CaAg2SiSe4 in I222 was studied in DFT-HSE06, where its calculated lowest direct bandgap equals 1.31 eV.
Ni5Pt4 in I4/mmm was studied in DFT-r2SCAN, where its volume per atom equals 12.9 Å³ per atom.
Within DFT-r2SCAN, Ti2Ga5Ge in Cmmm, no. 65 is found to have a volume per atom of 15.4 Å³ per atom.
AcVO3 in C2/c was studied in DFT-HSE06, where its calculated bandgap energy equals 2.78 eV.